First-principles data

With HSE06 momentum matrix elements and transition energies, we obtain for GaN:C a radiative electron capture coefficient of 0.627 10⁻¹³ cm³/s.
Calculations on the Hg–O center in Ga30In6N36 with HSE06 momentum matrix elements and transition energies yield a radiative electron capture coefficient of 3.12 10⁻¹³ cm³/s.
With HSE06 momentum matrix elements and transition energies, we obtain for Al25Ga6In5N36:Mg a radiative electron capture coefficient of 0.678 10⁻¹³ cm³/s.
With HSE06 momentum matrix elements and transition energies, we obtain for the Ba–S center in Al6Ga30N36 a radiative electron capture coefficient of 0.759 10⁻¹³ cm³/s.
Calculations on the C–Si center in Al26Ga10N36 with HSE06 momentum matrix elements and transition energies yield a radiative electron capture coefficient of 4.76 10⁻¹³ cm³/s.